Computed values

LuTaO₄ (space group P4̄m2) | GGA-PBE | hole mass (harmonic mean over directions) 1.454 m_e
CdS (space group P6₃mc) | GGA-PBEsol | hole mass (harmonic mean over directions) 0.286 m_e; vs lab value: CdS (phase not stated): hole mass 0.8 m_e (weighted average)
Sc₂InAl₃Cd₃O₁₂ (space group Cm), cell parameters taken from Sc₂InAl₃Mg₃O₁₂ | GGA-PBEsol (remark: doubtful) | hole mass (harmonic mean over directions) 2.695 m_e
PF4I (space group P4/nmm) | DFT-LDA (remark: doubtful) | hole mass (harmonic mean over directions) 1.428 m_e
LaYO₃ (space group P3m1) | DFT-LDA (remark: doubtful) | hole mass (harmonic mean over directions) 1.057 m_e
MgSiP₂ (space group Pna2₁) | r2SCAN+D4 | hole mass (harmonic mean over directions) 0.475 m_e
GaAl₂N₃ (space group P3m1) | DFT-LDA | hole mass (harmonic mean over directions) 0.712 m_e
B₆N₅P (space group P6̄m2) | r2SCAN+D3(BJ) | hole mass (harmonic mean over directions) 0.084 m_e